Crystal, Symmetry, System, Method, Remark, Result, experiment
Nb4Ba3KO12, #123, "carbon substituting for oxygen (site 3 of 3), 1/24 substitution", r2SCAN, -, density of states N(E) averaged over approximately EF ± 0.4 eV 0.191 states/eV per atom, -
Ni4Co2La3, #12, "(010) face, film 7.9 angstroms in thickness", PBEsol, -, density of states N(E) averaged over approximately EF ± 0.2 eV 0.931 states/eV per atom, -
Ni5Co, #65, "(100) face, film 10.4 angstroms in thickness", HSEsol, "doubtful: the run may have ended in a false, metastable or unconverged electronic or spin state", work function 4.48 eV, -
Nb2Ta2Hf, #166, -, r2SCAN, -, density of states N(E) averaged over approximately EF ± 0.2 eV 1.304 states/eV per atom, -
Tl2GeSe3, P-1, "As substituting for Se (site 2 of 3), 1 in 18", PET-MAD-S 1.6 (machine-learned potential), -, substitution energy E_sub 1.81 eV, -
A15 Nb3Sn, Pm-3n, "Sb substituting for Sn, 1 in 8", OFR2, doubtful: it includes the strain energy of another functional's geometry, substitution energy E_sub -0.48 eV, -
CuCo4Ru2, #156, "aluminum substituting for cobalt (site 6 of 8), Al doping level: 12.5%", r2SCAN, doubtful, c 28.67 angstrom, -
B4 MgSe, -, "neutral selenium self-interstitial, supercell of 36 atoms", r2SCAN, -, calculated maximum gap around the Fermi energy 2.636 eV; calculated energy gap between occupied and unoccupied states 2.636 eV, "undoped MgSe (zincblende, F-43m): band gap 4.0 eV"